Computed values

| Crystal | Symmetry | Case | observed | Method | Remark | Result |
|---|---|---|---|---|---|---|
| (0001) Be₆Cu₅Li₂ surface | R3̄m | - | - | DFT-r2SCAN | - | surface energy σ 1.33 J/m^2 |
| V₄Ta₂O₉ | P3c1 | - | - | r2SCAN+U | - | mean atomic volume 11.1 Å³ per atom |
| (331) Al₂PdRh surface | Fm3̄m | - | - | DFT-PBEsol | - | work function 4.69 eV |
| In₄MgON₄ | Cmc2₁ | - | - | r2SCAN+rVV10 | - | crystal density 6.22 g/cm³; energy relative to competing phases 100 meV per atom; atomization energy per atom 4.07 eV per atom |
| Al₅CuW₂ | P4̄m2 | - | - | DFT-r2SCAN | - | mean atomic volume 14.4 Å³ per atom |
| (101̄) Bi₃LiS₅ surface | C2/m | - | - | r2SCAN+rVV10 | may be polar | surface energy σ 0.54 J/m^2 |
| MgZnMnTi3O8 | R3m | - | - | DFT-r2SCAN | - | formation energy from the elements -2.81 eV per atom |
| Ga₄Cd₂SiP₄S₄ | P4̄ | - | - | DFT-r2SCAN | - | shear modulus 36 GPa; Young's modulus 91 GPa |
| BiSr₃N | P6₃/mmc | - | - | r2SCAN+rVV10 | - | formation energy from the elements -1.09 eV per atom |
| Ru2TaIn | Fm-3m | temperature: 300, mass of: Ta, mass: 92.9 | - | Boltzmann equation in PET-MAD, on a structure that the potential relaxed and DFT didn't, with Ta's mass set to 92.9 | without scattering by electrons | κ_ph,b (300 K, BTE with an ML potential, modified mass for one atomic species) 23.38 W/m-K; c-axis lattice thermal conductivity κ_l at room temperature from Boltzmann transport with a machine-learning force field (MLFF) and a modified mass for one atomic species 23.38 W/m-K |
| Sc2TeSe | R3m | (01-12) surface | - | DFT-r2SCAN | - | surface energy σ 0.72 J/m^2 |
| (112̄0) Nb₆Zr surface | R3̄ | - | - | DFT-r2SCAN | - | surface energy σ 2.16 J/m^2 |
| Ti3TlN | Pm-3m | (310) surface | - | DFT (LDA) | - | surface energy σ 2.26 J/m^2 |
| Ti3C2S | P63/mmc | - | - | DFT-r2SCAN | - | crystal density 4.73 g/cm³; energy relative to competing phases -1 meV per atom; atomization energy per atom 6.64 eV per atom; density of states at the Fermi level 0.22 per eV per atom |
| CaSiB₂O₆ | R3̄ | - | - | DFT-r2SCAN | without LO-TO splitting | highest-frequency Γ mode without LO–TO splitting 1269 1/cm |
| LiBeP | P4/nmm | - | - | HSE06 with spin-orbit coupling where it matters, at 300 K | - | HSE06 electron DOS mass 0.42 m_0 |
| MgAg₂SiO₄ | I4̄ | - | - | DFT-r2SCAN | - | B_0 112 GPa |
| (100) ZnSiSe₃ surface | I4̄2d | - | - | r2SCAN+rVV10 | - | surface energy σ 0.66 J/m^2 |
| NbTeI3 | P2/c | (111) surface | - | r2SCAN+rVV10 | - | surface energy σ 0.20 J/m^2 |
| bismuth niobate (BiNbO₄) | C2/c | - | BiNbO4 (phase not stated): density 7.297 g/cm³ (from XRD lattice parameters) | r2SCAN+rVV10 | - | crystal density 7.78 g/cm³; energy relative to competing phases 10 meV per atom; atomization energy per atom 5.80 eV per atom |
| ordered MgHfTe₂I₀.₅Br₁.₅ | P3m1 | - | - | r2SCAN+rVV10 | - | crystal density 5.95 g/cm³; energy relative to competing phases 13 meV per atom; atomization energy per atom 4.01 eV per atom; density of states at the Fermi level 0.08 per eV per atom |
| In₂PdRh | Fm3̄m | - | - | r2SCAN+rVV10 | - | crystal density 10.90 g/cm³; energy relative to competing phases 28 meV per atom; atomization energy per atom 4.42 eV per atom; density of states at the Fermi level 0.48 per eV per atom |
| ordered Mg₀.₅Zn₀.₅TiO₃ | R3 | - | - | DFT-HSE06 | - | calculated band gap 5.04 eV |
| VO(AsO4) | C2 | - | - | r2SCAN+U | - | B_0 40 GPa |